| compound | space group | functional | result |
|---|---|---|---|
| RbEuHgSe3 | Cmcm | r2SCAN+rVV10 | largest spin moment within a sphere 6.45 μB; best other order less best altermagnet -9.5 meV per magnetic atom |
| VMg₃O₄ | Pm-3m | r2SCAN+U | largest spin moment within a sphere 2.19 μB |